{"formula": "Pt3PdTe8", "sg": "R-3m", "xc": "DFT-LDA", "D(E) averaged from about 0.4 eV below to about 0.4 eV above EF [states/eV per atom]": 0.393}